Within r²SCAN, a Zn atom (bonded to 5 O; 3.73 Å from the defect) at an O vacancy (charge 0; the missing O was bonded to 2 Ga and 1 Zn; nearest metals Ga at 1.3 Å, Ga at 1.5 Å, Zn at 2.6 Å, Zn at 3.1 Å and Zn at 3.1 Å) in amorphous oxide of Ga and Zn in the atomic ratio 1:5 (remark: such values missed their lab check; a learned potential made the glass) is found to have a quadrupole coupling C_Q of ⁶⁷Zn of 28.6 MHz and a field-gradient asymmetry η of 0.20.

Within LAK on r²SCAN geometries, a Zn atom (bonded to 4 O at 1.90 to 2.09 Å) (the lower in coupling of 2 such) in amorphous oxide of In and Zn in the atomic ratio 2:1 (defect-free quenched configuration #7) (remark: such values missed their lab check; a learned potential made the glass) is found to have a quadrupole coupling C_Q of ⁶⁷Zn of -25.0 MHz.

Within LAK on r²SCAN geometries, a Zn atom (bonded to 4 O; to 5 O without the defect; 3.99 Å from the defect) at an O vacancy holding two H (charge 0; as two H on metals; the missing O was bonded to 2 In and 1 Zn; nearest metals Zn at 2.0 Å, In at 2.1 Å, Zn at 2.9 Å, In at 3.1 Å and Zn at 3.4 Å) in amorphous indium gallium zinc oxide with an atomic ratio of In:Ga:Zn = 2:1:2 (remark: such values missed their lab check; a learned potential made the glass; includes a lasting rearrangement of the glass) is found to have a quadrupole coupling C_Q of ⁶⁷Zn of -25.7 MHz.

A Zn atom (bonded to 4 O at 1.93 to 2.03 Å) in amorphous In-Zn oxide (In:Zn = 1:2) (defect-free, quenched sample 6) was studied in LAK on r²SCAN geometries (remark: such values missed their lab check; a learned potential made the glass), where its quadrupole coupling C_Q of ⁶⁷Zn equals 17.7 MHz.

Within LAK on r²SCAN geometries, a Zn atom (bonded to 5 O; to 4 O without the defect; 2.64 Å from the defect) at interstitial H (charge -1; as a hydroxyl; nearest metals Zn at 2.3 Å, Zn at 2.4 Å, Ga at 2.6 Å, Zn at 2.6 Å and In at 3.0 Å) in amorphous indium gallium zinc oxide with an atomic ratio of In:Ga:Zn = 1:3:6 (remark: such values missed their lab check; a learned potential made the glass; metals trap two of the electrons, and in HSE06 such forms are almost never as stable as charge +1; includes a lasting rearrangement of the glass) is found to have a quadrupole coupling C_Q of ⁶⁷Zn of 33.2 MHz.

A Zn atom (bonded to 4 O; 2.35 Å from the defect) at an O vacancy holding two H (charge +2; as one H on metal and a hydroxyl; the missing O was bonded to 4 Zn; nearest metals Zn at 1.9 Å, Zn at 2.0 Å, Zn at 2.2 Å, Zn at 2.4 Å and Zn at 2.7 Å) in amorphous oxide of In and Zn in the atomic ratio 1:5 was studied in HSE06 on r²SCAN geometries (remark: such values missed their lab check; a learned potential made the glass; the sign means little, as η is near 1), where its quadrupole coupling C_Q of ⁶⁷Zn equals 29.2 MHz.

Within r²SCAN, a Zn atom (with a share of the trapped electrons; neighbours O at 1.91, 2.00 and 2.09 Å; nearest metal In at 2.51 Å; 3.61 Å from the defect) at interstitial H (charge -1; as a hydroxyl; nearest metals Zn at 2.5 Å, In at 2.6 Å, In at 2.8 Å, Zn at 2.8 Å and In at 3.5 Å) in amorphous In-Zn oxide (In:Zn = 1:1) (remark: such values missed their lab check; a learned potential made the glass; it may ionize in a larger cell; metals trap two of the electrons, and in HSE06 such forms are almost never as stable as charge +1; includes a lasting rearrangement of the glass) is found to have a quadrupole coupling C_Q of ⁶⁷Zn of -21.8 MHz and a field-gradient asymmetry η of 0.47.

Within r²SCAN with semicore states, a Zn atom (bonded to 4 O at 1.90 to 2.00 Å) in amorphous indium gallium zinc oxide with an atomic ratio of In:Ga:Zn = 2:1:3 (defect-free quenched configuration #6) (remark: such values missed their lab check; a learned potential made the glass) is found to have a quadrupole coupling C_Q of ⁶⁷Zn of -20.5 MHz.